Calculated properties

* Ce2NBr3 [I41/a]: r²SCAN+U formation enthalpy -2.21 eV atom⁻¹